Simulation summary

Crystal; Case; Method; Remark; Result
rearranged form of fluorinated β-Ga2O3(010), with terminal F and bridging F; recoil ejection of O from the surface, velocity given to the O atom at 50° from the outward normal, random unshadowed azimuth, O-Ga bonds to the surface: 3, 1.75 Å beneath the highest atom, 1.37 nm² cell, T = 0 K; r2SCAN molecular dynamics; "not checked against measurements; it passes close to another atom"; "recoil energy threshold 11.8 eV; threshold recoil energy divided by the unrelaxed removal energy 1.48"
restructured bare β-Si3N4(0001) surface; recoil ejection of Si from the surface, velocity given to the Si atom at 50° from the outward normal, random unshadowed azimuth, Si-N bonds to the surface: 3, 0.66 Å beneath the highest atom, 1.50 nm² cell, T = 0 K; r2SCAN molecular dynamics; "not checked against measurements; it probably has to squeeze past another atom; a weaker kick sends it skimming sideways, and might free it in the end"; recoil ejection threshold for Si leaving as SiN 22.0 eV
hydroxylated monoclinic HfO2(001), with 7.6 bridging OH per nm², then modified (OH replaced by F: 0.9 per nm²); recoil ejection of F from the surface, kick along the outward normal to the F atom, which has 2 F-Hf bonds to the surface and lies 0.60 Å below the highest atom, 1.06 nm² cell at 0 K; r2SCAN molecular dynamics; "not checked against measurements; the fragment may still share charge with the slab where its flight was stopped"; "recoil energy threshold 9.03 eV; threshold recoil energy divided by the unrelaxed removal energy 1.23"